Computed values

| crystal | space group | system | functional | remark | result |
|---|---|---|---|---|---|
| amorphous In-Zn oxide (In:Zn = 1:1) | - | Zn atom (bonded to 4 O; 2.53 Å from the defect) at interstitial H (charge -1; as a hydroxyl; nearest metals Zn at 2.5 Å, Zn at 2.6 Å, Zn at 2.7 Å, In at 2.8 Å and Zn at 3.0 Å) | LAK on r2SCAN geometries | such values missed their lab check; a learned potential made the glass; it may ionize in a larger cell; metals trap two of the electrons, and in HSE06 such forms are almost never as stable as charge +1; includes a lasting rearrangement of the glass | ⁶⁷Zn C_Q 17.2 MHz |
| the gas-phase reaction Ta(NtBu)(OtBu)3 → Ta(NtBu)(OtBu)2 + OtBu | - | - | ωB97M(2)//PBE0-D3(BJ) | not checked against measurements | BDE at 298 K 492.9 kJ/mol |
| amorphous indium gallium zinc oxide with an atomic ratio of In:Ga:Zn = 2:1:1 | - | Zn atom (bonded to 4 O; 3.41 Å from the defect) at an O vacancy holding two H (charge 0; as two H on metals; the missing O was bonded to 1 In, 1 Ga and 1 Zn; nearest metals Zn at 1.5 Å, Ga at 2.0 Å, In at 2.2 Å, Ga at 2.8 Å and Zn at 3.7 Å) | LAK on r2SCAN geometries | such values missed their lab check; a learned potential made the glass | ⁶⁷Zn C_Q -24.7 MHz |
| Rh | Fm3̄m | Cl interstitial migration | PBEsol on rescaled r2SCAN geometries | not checked against measurements; the small cell strains the interstitial, raising its energy; the small cell strains the saddle, raising its energy | 3D migration energy barrier E_m without zero-point correction 1.50 eV; migration energy E_m for three-dimensional diffusion including r2SCAN ZPE 1.49 eV |
| reaction Mo(C6H6)* → Mo* + C6H6* on Mo(110) precovered with 4.5 CN per nm² | - | lateral cell area: 1.12 nm² | harmonic transition-state theory on rev-vdW-DF2 | this method missed its lab check on clean surfaces' barriers; the layer rearranges into a higher form than its reference, and a lower one may exist; only an estimate, as no saddle converged | log10 of the forward rate constant in s⁻¹ at 200 °C -13.6; log10 of the forward rate constant in s⁻¹ at 300 °C -9.0; log10 of the forward rate constant in s⁻¹ at 400 °C -5.7; log10 of the backward rate constant in site⁻¹ s⁻¹ at 300 °C and unit coverages -4.7 |
| NH₃ adlayer on the Si-terminated NbSi₂ (101̄2) facet | - | lateral cell area: 1.53 nm² | rev-vdW-DF2 | the surface itself rearranges | Φ(θ = 2.6 nm⁻²) 3.25 eV; mean Bader charge per adsorbate at 2.6 per nm² 0.00 e; Φ(θ = 3.9 nm⁻²) 2.76 eV; mean Bader charge per adsorbate at 3.9 per nm² -0.02 e |
| diamond cubic Si | Fd3̄m | substitutional Mn atom, charge 0, spin 3/2, about C3v symmetry, nucleus: Si with 4 Si at 2.35 to 2.37 Å, 3.84 Å from the atom with the most spin, mean of 6 alike | r2SCAN on HSE06 geometries | may be spin-contaminated | net unpaired spin inside the atomic Voronoi polyhedron -0.012 electrons |
| amorphous In-Nb oxide (In:Nb = 5:1) | - | - | HSE06 | a learned potential made the glass; not checked against measurements | VBM projected onto In, as a share of the total 5 %; VBM projected onto Nb, as a share of the total 1 %; VBM projected onto O, as a share of the total 94 % |